| Crystal | System | Functional | Remark | Result |
|---|---|---|---|---|
| amorphous InGaZnO4 cooled from the melt at 3 K/ps | Ga atom (bonded to 4 O; 3.60 Å from the defect) at interstitial H (charge -1; as a hydroxyl; nearest metals Ga at 2.4 Å, In at 2.7 Å, Ga at 2.7 Å, In at 2.9 Å and Ga at 3.2 Å) | LAK on r2SCAN geometries | such values missed their lab check; a learned potential made the glass; it may ionize in a larger cell; metals trap two of the electrons, and in HSE06 such forms are almost never as stable as charge +1 | quadrupole coupling C_Q of ⁷¹Ga 17.3 MHz |
| NH2-functionalized α-cristobalite SiO2(101) (4.9 groups/nm²) | surface Si atom (bonded to 4 O; 3.0 Å below the surface's top heavy atom; one of 4 alike) | r2SCAN on r2SCAN+rVV10 geometries | one of several forms of this termination; the surface is metastable, as it has a lower form | Bader charge of Si (ground state) 3.23 e; Bader charge of Si (with the core hole, counting its charge) 3.52 e |